Calculated properties

DFT (PBEsol) run on CaCl6MgTl2 in R-3, #148 (remark: without LO-TO splitting) finished: top optical phonon = 274 cm⁻¹
PET-OMat-S (machine-learned potential) run on ScTe in P63/mmc (remark: without LO-TO splitting) finished: top optical phonon = 212 cm⁻¹